Calculated properties

We ran r2SCAN meta-GGA on an O atom (bonded to 2 In, 1 Ga and 1 Zn; 3.28 Å from the defect) at an O vacancy holding one H (charge -1; as H on metal; the missing O was bonded to 3 In and 1 Ga; nearest metals Ga at 2.0 Å, In at 2.2 Å, In at 2.3 Å, In at 2.7 Å and In at 3.0 Å) in reduced-density amorphous InGaZnO4 (ρ = 5.53 g cm⁻³) (remark: not checked against measurements; a learned potential made the glass; metals trap two of the electrons, and in HSE06 such forms are almost never as stable as charge +1; without the cell's charged background, about 0.2 eV higher per unit of positive charge; with the core hole its sign may differ) and found that its initial-state ΔBE(O 1s) vs. the O mean in the defect-free film is 0.39 eV and its initial-state O 1s core-level binding energy shift relative to the same atom in the defect-free structure is 0.06 eV.